First-principles data

formula & space group & system & functional & remark & result \\
\hline
gas-phase reaction Y(acac)3 → Y(acac)2 + acac & - & acac: acetylacetonato & a collision-limit estimate on ωB97M(2)//PBE0-D3(BJ) & not checked against measurements; the functionals disagree widely & log10 k∞ (s⁻¹), upper bound, 200 °C -39.2; log10 k∞ (s⁻¹), upper bound, 300 °C -28.7; log10 k∞ (s⁻¹), upper bound, 400 °C -21.3 \\
adsorbate-free Cu (111) facet & - & surface Cu atom (bonded to H and 9 Cu, and to Si of the adsorbate; 0.1 Å above the adsorbate-free surface's top heavy atom; one of 4 alike) beside intact adsorbed trisilylamine, 1.14 nm⁻² coverage & r2SCAN+rVV10 & - & Cu–H bond length 1.63 Å; lower end of the Cu–Cu bond-length range 2.49 Å; longest Cu–Cu bond 2.56 Å; substrate–adsorbate bond distance d(Cu–Si) 2.40 Å \\
amorphous SiO2 surface with an OH density of 4.1 nm⁻² & - & bis(ethylcyclopentadienyl)ruthenium adsorbed on a full inhibitor layer of hexamethyldisilazane (bound by SiMe3(NHSiMe3) + H* → SiC3H9* + SiC3H11N; 2.8 per nm²), less one molecule per cell,, slab cell with a surface area of 1.45 nm² & r2SCAN+rVV10 & one patch of a glass that a learned potential made; the slab has a lower form & minimum H(molecule)–O(surface) distance 2.32 Å; precursor Ru height above the top non-hydrogen atom of the undisturbed layer 1.0 Å; net Bader charge of the adsorbed molecule 0.01 e \\
an interstitial O2 molecule in amorphous In-Zn oxide (In:Zn = 1:5) & - & - & HSE06 & a learned potential made the glass; not checked against measurements, and a related check on crystals missed; the sites that gave a value needn't be typical & standard deviation over sites beside voids of the effective correlation energy U 0.75 eV \\
substitutional defect Zn_Mo in an unsupported 2H-MoSe2 sheet one monolayer thick & - & - & rev-vdW-DF2 & not checked against measurements & zero-charge defect formation energy, elemental metal reservoirs hcp Zn and bcc Mo 4.51 eV \\
C2/m β-Ga2O3 with 1.67% F substitution on the O sublattice (9.5×10²⁰ dopants/cm³) & - & charge-neutral periodic doping, site bonded to 3 gallium atoms (1 tetrahedral), cell fixed to the undoped r2SCAN lattice, dopant site symmetry m, no spin-orbit interaction & HSE06 on r2SCAN geometries & this method missed its lab check; another form is close in energy, and other methods may prefer it & calculated Δ(EC − EV) of the pristine host with the same density n of jellium-compensated electrons -0.108 eV; absorption-edge upshift ΔE (undoped host + jellium, same electron concentration n) 0.978 eV; m*_opt (undoped host + jellium, same electron concentration) 0.404 m₀; unscreened plasma energy Ep of the undoped host with an equal conduction-electron density on a uniform positive background 1.80 eV \\
transition state 1 of the GeCl(OH)2-OGeH3 + HF2⁻ reaction in water (Ge–O scission, cluster model of GeO2) & - & 3 further explicit waters, etchant at 1 mol/L, associative path; at this point: Ge-F forms & B3LYP-D4/C-PCM & - & Ge-O bond distance (bond to the leaving group) 1.768 Å; imaginary frequency (absolute value) 93 cm-1; Ge···F distance for the bond being formed 2.401 Å; angle between the forming bond and the leaving-group bond 81 ° \\
gaseous CoO & - & name: cobalt monoxide & r2SCAN-D4//ωB97X-D3(BJ) & not checked against measurements & IE_v 8.66 eV; adiabatic IE 8.66 eV; vertical electron affinity (VEA) 1.52 eV \\
gaseous Co(NO)⁺ & - & doublet, cation of: nitrosylcobalt & ωB97X-D3(BJ) & - & Co Hirshfeld charge 0.76 e; Hirshfeld charge on the nitrosyl ligand 0.24 e; Hirshfeld spin population on the Co atom 1.86; Hirshfeld spin population on the nitrosyl ligand -0.86 \\
clean monoclinic HfO2(-111) & - & ordered monolayer of the alcohol C18H38O (R-OH → RO* + H*, R = octadecyl, H* on a surface anion), Γ = 2.29 molecules nm⁻², 1/cell & BEEF-vdW on rev-vdW-DF2 geometries & this kind of calculation missed its lab check; such changes were mostly too negative & work function shift ΔΦ on coating (vacuum-level step, excluding band bending) -0.56 eV \\
non-crystalline Ga-Zn oxide of metal composition Ga:Zn = 5:1 & - & Ga atom (neighbours O at 1.87, 1.89, 1.89 and 1.96 Å; H at 1.74 Å; nearest metal Ga at 2.87 Å; 1.74 Å from the defect) at an O vacancy holding one H (charge 0; as H on metal; the missing O was bonded to 3 Ga; nearest metals Ga at 1.6 Å, Ga at 1.8 Å, Ga at 2.3 Å, Ga at 3.4 Å and Ga at 3.5 Å) & HSE06 on r2SCAN geometries & not checked against measurements; a learned potential made the glass; this method's Ga and In couplings were 30 to 70% too small in two measured radicals; the isotropic part lacks core polarization; this form is never the stable one in HSE06 & A_iso(⁶⁹Ga) 199 MHz; ⁶⁹Ga principal HFCC (smallest in magnitude) 188 MHz; ⁶⁹Ga HFC tensor principal value of intermediate magnitude 189 MHz; ⁶⁹Ga hyperfine tensor eigenvalue of greatest magnitude 220 MHz \\
two-H O-vacancy complex in a-InGaZnO4 cooled at 3×10¹² K s⁻¹ & - & averaged over sites & DD-PBE0 + transition-state theory with r2SCAN prefactors & a learned potential made the glass; not checked against measurements; in r2SCAN it would probably ionise first at some sites & order of magnitude (log10) of the per-second rate of the lowest-barrier H hop among the metals at 100 °C, charge state 0 3.1; order of magnitude (log10) of the per-second rate of the lowest-barrier H hop among the metals at 250 °C, charge state 0 6.0; order of magnitude (log10) of the per-second rate of the lowest-barrier H hop among the metals at 400 °C, charge state 0 7.6 \\
atomic H adsorbed on Si-terminated C54-TiSi2(111) precovered with 8.8 Br per nm² & - & lateral cell area: 1.36 nm² & optB88-vdW//rev-vdW-DF2 & the same calculation in rev-vdW-DF2 missed its lab check on clean surfaces; the surface itself rearranges; the layer has a lower arrangement that the search missed; the search may have missed a lower arrangement of the layer; may include a further rebuilding of the surface; the layer is metastable & ΔE_form, H2(g) reference -0.34 eV; adsorption energy difference from the bare surface (positive if weaker) -0.09 eV \\
zincblende Si0.5Ge0.5 & F-43m & native silicon interstitial (Si_i), ordered alloy, ground-state structure in each charge state & DD-r2SCAN & not checked against measurements & lowest eigenvalue of the elastic dipole tensor in charge state 0 (positive for lattice expansion) 3.5 eV; P2 (q = 0), elastic dipole tensor eigenvalue with P1 ≤ P2 ≤ P3 (positive for expansion) 6.5 eV; elastic dipole tensor, max. principal value (q = 0, > 0 for expansion) 14.7 eV \\
(110) surface of molybdenum with a 2×1 superstructure of oxygen in threefold hollows at half-monolayer coverage & - & surface O atom (bonded to 3 Mo, and to Si of the adsorbate; 0.1 Å above the adsorbate-free surface's top heavy atom) beside intact adsorbed SiMe2(NMe2)2, 0.89 nm⁻² coverage & r2SCAN+rVV10 & - & O-Mo bond length (min) 2.07 Å; O-Mo bond length (max) 2.13 Å; substrate–adsorbate bond distance d(O–Si) 1.91 Å \\
Ru thermal ALD on Ru(0001) with Ru(acac)2(CO)2 as precursor and HCOOH as co-reactant & - & doses: 10 Pa for 2 s then 100 Pa for 10 s, with 5 s purges, acac: acetylacetonate & a mean-field microkinetic model on RPBE//rev-vdW-DF2 (worse than guessing on published processes) & this model missed its lab check; the model has no sink for the precursor's carbon, so any that stays limits growth; no growth of Ru; that may be false, as this functional puts deposition too far uphill & net growth per cycle of ruthenium at a deposition temperature of 100 °C 0.00 atoms/nm²; net growth per cycle of ruthenium at a deposition temperature of 200 °C 0.00 atoms/nm²; net growth per cycle of ruthenium at a deposition temperature of 300 °C 0.00 atoms/nm²; net growth per cycle of ruthenium at a deposition temperature of 400 °C 0.00 atoms/nm² \\